the gas-phase dissociative electron attachment e⁻ + MgClBr → MgBr + Cl⁻
functional: PBE0-D3(BJ)//ωB97X-D3(BJ)
remark: not checked against measurements
thermodynamic energy threshold E<sub>thr</sub> at 0 K: 1.06 eV

non-crystalline In–Ga–Zn oxide with [In]:[Ga]:[Zn] = 1:1:2, O atom (bonded to 1 In, 1 Ga and 2 Zn; to 2 In and 2 Zn without the defect; 2.46 Å from the defect) at interstitial H (charge -1; as H on metal; nearest metals In at 1.8 Å, In at 1.9 Å, Zn at 2.2 Å, Zn at 2.9 Å and Zn at 3.2 Å)
functional: r2SCAN
remark: such values missed their lab check; a learned potential made the glass; usually not the lowest form at this charge; includes a lasting rearrangement of the glass
C_Q(¹⁷O): 3.59 MHz
asymmetry parameter η of the electric field gradient tensor: 0.52

zinc-blende GaAs in F-43m, interstitial H
functional: r²SCAN with HSE06 band edges
remark: spin-orbit coupling matters here, and is left out
(+/-) defect level above the top of the valence band: 0.86 eV
(+/-) defect level below the bottom of the conduction band: 0.50 eV

single Mo adatom on the Ta_0.75Sb_0.25 top layer of Ta(110)
functional: r²SCAN+rVV10
remark: this method missed its lab check on metal adatoms; the adatom is metastable, as it's lower once it enters or rearranges the surface; the adatom is partly embedded, or the surface buckles under it; the added element's arrangement is assumed
adatom adsorption energy E<sub>ads</sub> (gas-phase atom as zero, negative if bound): -4.304 eV

unsupported 6-cation-layer ZrO<sub>2</sub> (110) slab cleaved from the tetragonal P42/nmc phase, hkl for a 3.6 × 3.6 × 5.2 Å cell, surface substitution of 1 × (2 N for 3 O) per 26 Å² cell per side
functional: r²SCAN+rVV10
remark: not checked against measurements; it may have no barrier to the lower form; only metastable
average bond distance in metal layer 1 counting from the face with the higher vacuum energy: 2.094 Å
average bond distance in metal layer 2 counting from the face with the higher vacuum energy: 2.164 Å
average bond distance in metal layer 3 counting from the face with the higher vacuum energy: 2.169 Å
average bond distance in metal layer 4 counting from the face with the higher vacuum energy: 2.166 Å
average bond distance in metal layer 5 counting from the face with the higher vacuum energy: 2.149 Å
average bond distance in metal layer 6 counting from the face with the higher vacuum energy: 2.060 Å

orthorhombic PRu<sub>2</sub> in No. 62, r2SCAN-optimized geometry with lattice parameters b < a < c
functional: r²SCAN+SOC + Boltzmann transport with a constant relaxation time
remark: the same calculation in r2SCAN missed its lab check on Hall coefficients for a constant mean free path; a component's sign depends on the scattering that is assumed
ordinary low-field Hall coefficient R<sub>H</sub> for B ∥ a at 295 K (negative for electrons): -5.83 ×10⁻¹⁰ m³/C
295 K ordinary Hall coeff. (low field, B along b, − for electrons, + for holes): -11.8 ×10⁻¹⁰ m³/C
normal Hall coefficient at 295 K in a weak magnetic field parallel to c (negative for n-type conduction): -6.04 ×10⁻¹⁰ m³/C
orientationally averaged weak-field ordinary Hall coefficient at 295 K: -7.91 ×10⁻¹⁰ m³/C

orthorhombic Si<sub>2</sub>Zr in No. 63, (021) surface plane, outer planes as cut: Zr/Zr/Si/Si at depths of 0.0/0.3/0.9/1.3 Å, axes: 3.7 × 14.8 × 3.7 Å
functional: rev-vdW-DF2
remark: not checked against measurements
E<sub>vac</sub> − E<sub>F</sub>: 3.32 eV
experiment: Si2Zr (Cmcm): work function 3.9 eV (approximate mid-value of reported values)

Pt, substitutional tungsten dopant
functional: PBEsol
remark: this method missed its lab check
diagonal component of the isotropic elastic dipole tensor, P<sub>11</sub> = P<sub>22</sub> = P<sub>33</sub> (positive for lattice expansion): 0.2 eV